Au2InAg2Sb (P-4m2) | HISS | density of states within about 0.2 eV of the Fermi level 0.265 states/eV per atom
triclinic CuAgCdSnS₂Se₂ (P1) | DFT-PBEsol | transverse speed of sound in a polycrystal 1.851 km/s | elastic Debye temperature 216.0 K
tetragonal MgCdZn₂ (I4/mmm) | BEEF-vdW (remark: without LO-TO splitting) | highest zone-center phonon frequency 201 cm⁻¹
tetragonal TiMoNi (I4mm) | DFT-r2SCAN | computed band gap 0.00 eV
tetragonal InAl₃As₄ (I4/mmm) | DFT-r2SCAN | lattice constant a 5.393 Å | lattice constant c 10.75 Å | density 5.261 g/cm³ | mean distance to the nearest neighbour 2.635 Å
orthorhombic Ga₅AlN₆ (Pmm2) | DFT-r2SCAN | static dielectric constant 9.5
tetragonal Sr₃Sc₂Li₂O₅Se₂ (I4/mmm) | DFT-PBEsol | elastic constant C13 42.58 GPa | elastic constant C33 92.62 GPa | elastic constant C44 47.75 GPa | Poisson's ratio (Hill average) 0.243 | longitudinal speed of sound in a polycrystal 5.655 km/s | transverse speed of sound in a polycrystal 3.295 km/s
tetragonal BaSr₂Cu (P4mm) | PET-OMAD-S (machine-learned potential) | shear modulus (Hill average) 8.81 GPa | Young's modulus (Hill average) 22.39 GPa | elastic constant C11 40.12 GPa | elastic constant C12 3.78 GPa | elastic constant C13 7.57 GPa | elastic constant C33 29.23 GPa